Computed values

According to r2SCAN, YPaO4 in C2/m has a volume of 12.9 Å³/atom. At the r2SCAN+rVV10 level, Cu<sub>3</sub>Ga<sub>4</sub>Se<sub>8</sub> in P-4, no. 81 shows a volume of 22.2 Å³/atom.